conversion of one MoBr4(g) with 2 Al(CH3)3(g) to Mo(s), releasing 2 Al(CH3)Br2(g) and 2 C2H6(g) / r2SCAN+rVV10//rev-vdW-DF2 (remark: this method missed its lab check, putting depositions too far uphill) / ΔE_rxn (electronic): -4.61 eV / ΔG at 200 °C with each gas at 1 bar: -4.63 eV / ΔG at 300 °C with each gas at 1 bar: -4.67 eV / ΔG at 400 °C with each gas at 1 bar: -4.69 eV